DFT results

Crystal; Symmetry; System; Functional; Result; measured
Rh₂Y₃Si₃; #63; He interstitial; r2SCAN; change in total cell magnetisation on addition of one helium atom 0.00 μB; -
In₂MgCu₂S₅; #8; -; r²SCAN+rVV10; volume 21.3 Å³/atom; -
MnCrB₃; #63; -; r2SCAN; "maximum local moment m_max 2.69 μB; spontaneous magnetization 0.00 T; absolute value of the spin polarization at E_F 0.00 %; energy of the lowest non-ferromagnetic order relative to the ferromagnetic state -44 meV per magnetic atom"; -
MoHfP (10-11); #189; -; r2SCAN; specific surface energy 2.65 J m⁻²; -
Li7O2Cl3; I4/mmm; -; r2SCAN; bulk modulus B_0 49 GPa; -
MnF₃; #15; -; r²SCAN+U; D_calc 3.67 g/cm^3; density 3.701 g/cm³ (monoclinic, VF3 type, powder, 291 K, X-ray diffraction)
WLu₂O₆; #13; -; r²SCAN+rVV10; "D_calc 9.85 g/cm^3; energy above the lowest-energy combination of other phases -59 meV per atom; E_coh per atom 7.19 eV atom⁻¹"; -
stannite CdCu₂GeSe₄; -; -; r²SCAN, with faces that a learned potential relaxed and DFT didn't; E_f (5 nm NP, from slabs relaxed by MLIP, not DFT) -0.312 eV atom⁻¹; -
Hf₅Si₃N; #193; -; r²SCAN+rVV10; "modulus of elasticity in shear 125 GPa; E 302 GPa"; -
ScNiSi3; Cmmm; -; r2SCAN; "elongation of the Wulff polyhedron 1.25; Wulff shape flatness 1.038; mean surface energy of the equilibrium morphology 1.54 J m⁻²; ΔE_f (5 nm particle) -0.447 eV atom⁻¹; particle sphericity from the Wulff construction 0.91"; -
GaNi₂Lu₂Ge₃; #71; -; r2SCAN; magnetic moment per atom 0.00 μB/atom; -
YZrRu2; P4/mmm; (102) surface; r²SCAN+rVV10; specific surface energy 2.32 J m⁻²; -
GaNi₂₇Si₂₆; #221; -; r2SCAN; volume 11.0 Å³/atom; -
Sc2WRu3; Cmmm; -; r2SCAN; "modulus of elasticity in shear 101 GPa; E 259 GPa"; -
Al₃PdSr₂; #8; -; r2SCAN; "D_calc 3.99 g/cm^3; energy above the lowest-energy combination of other phases 48 meV per atom; E_coh per atom 3.56 eV atom⁻¹; D(E_F) 0.29 per eV per atom"; -
TaAgS₃; #63; -; the study of doping limits (r²SCAN, against HSE06's band edges); "n-type doping limit (E_CBM − E_F) -0.10 eV; VBM-referenced Fermi energy at the hole-doping limit -0.29 eV"; -